Calculated properties

Formula; Space group; Method; Tc (aniso. Eliashberg) [K]
LiScZrRu; #216; anisotropic Eliashberg theory in PBEsol; 0.4
NaCaAg2Te4; I4mm; anisotropic Eliashberg theory in PBEsol; 1.5
RaAc3Bi4; #221; anisotropic Eliashberg theory in PBEsol; 0.0
SrGaSn; #156; anisotropic Eliashberg theory in PBEsol; 4.1
Ca2AgGa; #225; anisotropic Eliashberg theory in PBEsol; 0.4
Sc2RuZn3; #166; anisotropic Eliashberg theory in PBEsol; 0.4
YAl; Pm-3m; anisotropic Eliashberg theory in PBEsol; 0.0
ScRhH2; #123; anisotropic Eliashberg theory in PBEsol; 2.0
Ac2MgTl; Fm-3m; anisotropic Eliashberg theory in PBEsol; 0.6
ScMo2GaB4; #187; anisotropic Eliashberg theory in PBEsol; 0.0
WRe2B; #63; anisotropic Eliashberg theory in PBEsol; 1.0
LaZn2Al2; #139; anisotropic Eliashberg theory in PBEsol; 0.0
YMgRh4; F-43m; anisotropic Eliashberg theory in PBEsol; 1.4
TiP (titanium phosphide); #194; anisotropic Eliashberg theory in PBEsol; 0.0